1. aqueous [Ce(C2H3O2)3(H2O)4] complex, distorted tricapped trigonal prismatic, doublet, ligand bound by 5 carboxyl O; ligand, in any protonation state: acetate: ωB97M-V/SMD//B3LYP-D4 with no outer waters E(HOMO) -8.500 eV, E_LUMO (possibly a diffuse state) 0.438 eV, solvation energy ΔE_solv in implicit solvent -185.1 kJ mol⁻¹, net dipole moment 7.92 D
2. aqueous [SrBr(H2O)6]⁺, pentagonal bipyramidal, singlet: ωB97M-V/SMD//B3LYP-D4 with no outer waters E(HOMO) -9.108 eV, E_LUMO (possibly a diffuse state) 0.283 eV, solvation energy ΔE_solv in implicit solvent -402.5 kJ mol⁻¹, molecular dipole moment referenced to the center of mass 17.05 D